Nb2CoPd3 (C2) / r²SCAN / energy of formation -0.23 eV per atom